{"compound": "Si", "system": "defect pair of a Pt substitutional and a Sn substitutional (PtSi–SnSi), net spin 0 μB at charge +2 and 1 μB at charge +1", "method": "r2SCAN meta-GGA", "remark": "one charge would lose its carrier to a band; from an extrapolated curve; such values missed their lab check", "Franck–Condon relaxation energy in charge state +1 after a vertical transition from charge state +2 [eV]": 0.11, "Huang–Rhys factor in charge state +1, starting from the geometry of charge state +2": 7.7}
{"compound": "a shorted capacitor of polar (Pca21) Hf0.5Zr0.5O2 (001) between O-ended RuO2(100) electrodes", "system": "8 cation planes thick, ordered alloy, rutile RuO2 strained to fit the film, abrupt single-domain model, polarization counted from cubic fluorite, with 1/2 O added for each outermost cation at its top interface, polarized toward the top interface", "method": "RPBE on r2SCAN+rVV10 geometries", "remark": "not checked against measurements", "Ez in the film (+z along the out-of-plane polarization) [MV/cm]": 2.5}
{"compound": "a bilayer of α-In2Se3-type In2Te3 (fourfold side up) on α-In2Se3-type In2Te3 (fourfold side down) in AbBcA CaBbC stacking", "system": "sites lettered from the bottom, anions in capitals", "method": "optB86b-vdW", "remark": "not checked against measurements; a layer's own planes slip at some shifts, so it may keep its form only by symmetry; sensitive to the choice of valence shells", "energy above the AbBcA BcAaB stacking [meV per unit cell]": 41.39, "interlayer spacing d (between the facing atomic planes) [Å]": 3.134}
{"compound": "tungsten (110) after deposition of 14.2 F per nm² onto the bare surface", "system": "one impact of a neutral 15 eV Ar atom, incident along the normal, aimed at a point 0.1 Å from the highest atom, which is F, on a line that passes 0.08 Å from F 1.6 Å above the top and 1.37 Å from W at the top, slab at 0 K, depths below the host's highest atom, negative above it", "method": "r2SCAN molecular dynamics", "remark": "one trajectory, not a mean", "projectile dNN (t = 1.3 fs) [Å]": 3.24, "projectile dNN (t = 8.9 fs) [Å]": 2.59, "projectile dNN (t = 16.6 fs) [Å]": 1.98, "projectile dNN (t = 24.6 fs) [Å]": 1.67, "projectile dNN (t = 26.4 fs) [Å]": 1.69, "projectile dNN (t = 57.4 fs) [Å]": 2.18}